Calculated properties

In3AuBi4 intermetallic (#121)
functional: GGA-PBEsol
average volume per atom: 36.3 A^3/atom

YScIn2N4 (yttrium scandium indium nitride) (#99), uniaxially strained by -3% along [001]
functional: GGA-PBEsol
average volume per atom: 12.6 A^3/atom

PbSnC2Si8 (#1)
functional: HSE06
average volume per atom: 18.2 A^3/atom

Cd5ZnO6 (P-4m2)
functional: mBEEF
average volume per atom: 19.4 A^3/atom

Al3NP2 (#156), at 20 gigapascals
functional: PET-MAD-S 1.6+D3(BJ) (machine-learned potential)
average volume per atom: 14.4 A^3/atom

Ir5Tl intermetallic (#65)
functional: PET-OMat-S (machine-learned potential)
average volume per atom: 15.8 A^3/atom

Mg2SSe (#166)
functional: WC
average volume per atom: 18.9 A^3/atom

Hf2TiAlC4 (hafnium titanium aluminum carbide) (#47)
functional: r2SCAN+SOC
average volume per atom: 11.4 A^3/atom